β-PbO (Pbcm), +3.6% biaxial strain parallel to (100), zero out-of-plane strain by r²SCAN+rVV10 → mean distance to the nearest neighbour 2.228 Å, shortest distance from O to its first shell of neighbours 2.228 Å, longest distance from O to its first shell of neighbours 2.540 Å
VTe3 (Cmcm), at a pressure of 2 GPa by r²SCAN+D3(BJ) → volume 23.6 Å³/atom